Computed values

formula	symmetry	case	functional	result
YMn2Si2	#139	molybdenum replacing manganese, substitution level 1/10	HSE	density of states within about 0.4 eV of the Fermi energy 0.300 states/eV per atom; degree of spin polarisation around EF -2.14 %; net spin magnetization integrated over the cell 34.82 μ_B; maximum spin magnetic moment on a single atom 4.075 μ_B
Zr4ZnCdO	P-1	-	vdW-DF-cx	density of states within about 0.4 eV of the Fermi energy 0.818 states/eV per atom
PtIn5	#140	neutral platinum vacancy, 24-site supercell	r²SCAN+SOC	density of states within about 0.4 eV of the Fermi energy 0.322 states/eV per atom
AlB2-type TaB2	#191	yttrium replacing tantalum, 6.25% Y doping	r²SCAN-L	density of states within about 0.4 eV of the Fermi energy 0.314 states/eV per atom
ZrNb3C3	#160	neutral niobium vacancy (site 2 of 3), 28-site supercell	HSE	density of states within about 0.4 eV of the Fermi energy 0.393 states/eV per atom
CaSc2Zn9	C2/m	-	r²SCAN+D3(BJ)-ATM	density of states within about 0.4 eV of the Fermi energy 0.522 states/eV per atom
Pd5Si	#63	aluminum replacing silicon, substitution level 1/6	r²SCAN	density of states within about 0.4 eV of the Fermi energy 0.660 states/eV per atom
Ta8Co3NiAl12	#166	-	BEEF-vdW	density of states within about 0.4 eV of the Fermi energy 0.760 states/eV per atom; mixing energy relative to Ta2NiAl3 and Ta2CoAl3 in the R-3m structure 1.251 meV/atom
Hf2Ni3	#64	-	r²SCAN	density of states within about 0.4 eV of the Fermi energy 0.872 states/eV per atom
Ba2InReO6	Fm-3m	-	MS-PBEl	density of states within about 0.4 eV of the Fermi energy 0.325 states/eV per atom; degree of spin polarisation around EF 98.70 %; maximum spin magnetic moment on a single atom 1.540 μ_B
La6Al2O	#225	neutral aluminum vacancy, 36-site supercell	r²SCAN	density of states within about 0.4 eV of the Fermi energy 1.066 states/eV per atom
ordered Hf0.2Ti0.8Te2	#164	selenium replacing tellurium (site 5 of 5), substitution level 1/30	optPBE-vdW	density of states within about 0.4 eV of the Fermi energy 0.517 states/eV per atom